{"compound": "CaGd2O4", "space_group": "Fd-3m", "method": "r²SCAN", "magnetization M [Bohr magnetons per atom]": 0.0}
{"compound": "CsNa2Be6(BO3)5", "space_group": "C2", "method": "r²SCAN", "magnetization M [Bohr magnetons per atom]": 0.0}
{"compound": "AgMg2F5", "space_group": "Cmcm", "method": "r²SCAN", "magnetization M [Bohr magnetons per atom]": 0.0}
{"compound": "CsCl-type YRh", "method": "r2SCAN+rVV10", "magnetization M [Bohr magnetons per atom]": 0.0}
{"compound": "VZn2", "space_group": "Cmmm", "method": "r2SCAN+rVV10", "magnetization M [Bohr magnetons per atom]": 0.0}
{"compound": "Cs3PdF5", "space_group": "P4/mbm", "method": "r2SCAN+rVV10", "magnetization M [Bohr magnetons per atom]": 0.0}
{"compound": "hafnium(IV) selenide", "space_group": "P-3m1", "method": "HSE06+D3", "magnetization M [Bohr magnetons per atom]": 0.0}
{"compound": "Fe5Al4Si", "space_group": "C2/m", "method": "r²SCAN", "magnetization M [Bohr magnetons per atom]": 0.0}
{"compound": "Mg2Pd7Hg3", "space_group": "I4/mmm", "method": "r²SCAN", "magnetization M [Bohr magnetons per atom]": 0.0}
{"compound": "Na2MnO3", "space_group": "C2/m", "method": "r2SCAN+U", "magnetization M [Bohr magnetons per atom]": 0.0}
{"compound": "Sr2LuPaO6", "space_group": "P2_1/c", "method": "r²SCAN", "magnetization M [Bohr magnetons per atom]": 0.0}
{"compound": "NaCuHfSe3", "space_group": "Pnma", "method": "r²SCAN", "magnetization M [Bohr magnetons per atom]": 0.0}